bare, unpassivated (-111) surface of the monoclinic polymorph of HfO₂, surface Hf atom (bonded to 6 O, and to Cl of the adsorbate; 1.3 Å below the adsorbate-free surface's top heavy atom; one of 3 alike) beside the adsorbed product of the step TiCl3* → TiCl2* + Cl* (earlier: TiCl4 dissociates at its bond to Cl), coverage 0.76 per nm² | r2SCAN+rVV10 (remark: the product may have lower forms) | minimum Hf–O bond length: 2.01 Å | length of the longest hafnium–oxygen bond: 2.24 Å | distance from surface Hf to the bonded Cl atom of the adsorbate: 2.69 Å